Compound	Space group	System	Functional	Remark	Result
MoWO6	P4/n	-	r²SCAN+rVV10	doubtful: the cell and its end members may not have kept one structure	WO3–MoO3 mixing energy (P4/ncc endmembers as reference) 4.763 meV per atom
orthorhombic SiS2	-	uniaxial ε_[100] = +3%, ε_⊥ = 0	r²SCAN+D3(BJ)	-	calculated minimum direct band gap 3.505 eV
Hf3N	P6322	-	GGA-PBEsol	-	B_0 163 GPa
BiAuF4	I41/amd	-	HSE12s	without LO-TO splitting	highest optical phonon frequency at Γ 419 cm⁻¹
CaMgGa2Al	F222	-	LDA	-	DOS near E_F (about ±0.4 eV) 0.266 states/eV per atom
TiSi2-type TiGe2	-	-1.5% [001] uniaxial strain	WC	-	DOS near E_F (about ±0.2 eV) 0.353 states/eV per atom
IrCo7	Fm-3m	-	r²SCAN	-	mass per unit volume 10.91 g cm⁻³; mean nearest-neighbour distance 2.534 Å; lattice constant a 7.168 Å; average nearest-neighbor distance at the 12-coordinate Co site 2.534 Å
HfMoSi	P-62m	-	HSE06	-	V/N 16.4 Å³ per atom
In2Bi2SrO7	R32	-	r²SCAN	-	V/N 19.4 Å³ per atom
Al4Hf2La	I4/mmm	cell parameters taken from LaNb2Al4	r²SCAN	-	calculated energy band gap 0.00 eV
SnAg2STe2	Cmc21	-	PET-OMat-S (machine-learned potential)	-	θ_D^el 154.3 K
GaInSTe	P-3m1	(0001)-plane biaxial strain: -1.5%	PET-MAD-S 1.6+D3(BJ) (machine-learned potential)	without LO-TO splitting	highest optical phonon frequency at Γ 302 cm⁻¹
Nb5TaZr2S12	P1	-	r²SCAN	-	formation energy from the elements -1.33 eV per atom
Cd2MgS2Te	P3m1	at 6 gigapascals	GGA-PBEsol	without LO-TO splitting	highest optical phonon frequency at Γ 354 cm⁻¹
PbMgSSe	P4/mmm	-	GGA-PBEsol	-	B_0 61 GPa
CuIr2Ti	P4/mmm	-	r²SCAN	-	electrical resistivity at 300 K 27.3 uOhm cm